First-principles data

LAK on r²SCAN geometries run on amorphous oxide of In and Zn in the atomic ratio 1:2, O atom (bonded to 2 In and 2 Zn; 2.87 Å from the defect) at an O vacancy holding two H (charge +2; as one H on metal and a hydroxyl; the missing O was bonded to 2 In and 2 Zn; nearest metals In at 2.1 Å, Zn at 2.1 Å, Zn at 2.4 Å, In at 2.8 Å and Zn at 3.0 Å) (remark: such values missed their lab check; a learned potential made the glass) finished: C_Q(¹⁷O) = 1.76 MHz
rev-vdW-DF2 run on clean NiAl(110), ordered monolayer of the carboxylic acid C12H24O3 (R-COOH → RCOO* + ½ H2, R = 11-hydroxyundecyl), 1-molecule cell, 4.33 molecules/nm² (remark: this kind of calculation missed its lab check; such changes were mostly too negative) finished: work function shift ΔΦ on coating = -1.54 eV